Calculated properties

At the r2SCAN+rVV10 level, CuMg2I2Br3 (P21/m) shows an average electron effective mass of 0.32 m₀.

According to r2SCAN+rVV10, Li10AuN3 (Pmmm) has an average electron effective mass of 0.37 m₀.

At the r2SCAN+rVV10 level, Ga4P4Se3S13 (P1) shows an average electron effective mass of 1.05 m₀.

At the r2SCAN level, chalcopyrite CdGeP2 (I-42d) shows an average electron effective mass of 0.11 m₀.

At the r2SCAN+D4 level, CuHgSBr (Pmc21) shows an average electron effective mass of 0.29 m₀.

According to r2SCAN, PtGeS3 (Pmma) has an average electron effective mass of 0.31 m₀.

According to r2SCAN+rVV10, CrPS (Pmn21) has an average electron effective mass of 0.82 m₀.

At the r2SCAN level, Sr2GeO4 (P21/c) shows an average electron effective mass of 0.42 m₀.

At the r2SCAN level, Ga3AsP2 (Imm2) shows an average electron effective mass of 0.30 m₀.

At the r2SCAN+rVV10 level, BaPb2S3 (P-3m1) shows an average electron effective mass of 0.30 m₀.

At the r2SCAN+rVV10 level, Ba3Th3Sb2As4 (P-3m1) shows an average electron effective mass of 0.26 m₀.

According to r2SCAN, BaGaSbO (P63mc) has an average electron effective mass of 0.11 m₀.

According to r2SCAN+rVV10, NaBaSb (Pnma) has an average electron effective mass of 0.38 m₀.

At the r2SCAN level, MnS (P63/mmc) shows an average electron effective mass of 0.71 m₀.

According to r2SCAN+rVV10, InGa2Se3 (C2/c) has an average electron effective mass of 0.14 m₀.

According to r2SCAN+rVV10, CdGaAlTe4 (I-4) has an average electron effective mass of 0.34 m₀.

According to r2SCAN, MgZrN2 (R-3m) has an average electron effective mass of 0.39 m₀.

According to r2SCAN+D4, MoBTe3 (P-3m1) has an average electron effective mass of 0.91 m₀.

According to r2SCAN, Be2SiS4 (I-4) has an average electron effective mass of 0.40 m₀.

According to r2SCAN, AgScSe2 (P-421m) has an average electron effective mass of 1.18 m₀.

At the r2SCAN level, LaAgTi2O6 (Fm-3m) shows an average electron effective mass of 0.73 m₀.

At the r2SCAN+rVV10 level, CrSnO2F (P4mm) shows an average electron effective mass of 1.83 m₀.

According to r2SCAN, Sb2SiO5 (Cmc21) has an average electron effective mass of 0.52 m₀.

According to r2SCAN, Hg3Se2Br2 (Pmc21) has an average electron effective mass of 0.09 m₀.

According to r2SCAN, LiMoSe2 (P-1) has an average electron effective mass of 0.82 m₀.

At the r2SCAN level, SrLaAlSnO6 (R3) shows an average electron effective mass of 0.52 m₀.

According to r2SCAN+rVV10, InTeBr (P21/c) has an average electron effective mass of 0.63 m₀.

According to r2SCAN, PbSn2GeS4 (R3m) has an average electron effective mass of 0.28 m₀.

At the r2SCAN, without spin-orbit coupling level, HgCdAsBr (I212121) shows an average electron effective mass of 0.16 m₀.

At the r2SCAN+rVV10 level, Y2CBr2 (P-3m1) shows an average electron effective mass of 0.52 m₀.

At the r2SCAN+rVV10 level, LiNbS2 (R3m) shows an average electron effective mass of 0.66 m₀.

At the r2SCAN+rVV10 level, Bi2ICl (C2/m) shows an average electron effective mass of 0.23 m₀.